Computed values

1. monoclinic hafnia, Sc-on-Hf substitution paired with the O vacancy, charge +2, spin 1/2, on the O site with 3 Hf at a mean 2.08 Å, about C1 symmetry, nucleus: Hf with 7 O at 2.04 to 2.31 Å, 2.31 Å from the atom with the most spin: r2SCAN on HSE06 geometries Voronoi atomic spin population ρ -0.009 electrons
2. 4H-SiC (P63mc), Pt on Si's site, 4H polytype, charge +1, spin 1/2, on the hexagonal site of Si, about Cs symmetry, nucleus: Si with 4 C at 1.87 to 1.88 Å, 3.14 Å from the atom with the most spin, mean of 2 alike: DD-PBE0 on HSE06 geometries Voronoi atomic spin population ρ 0.022 electrons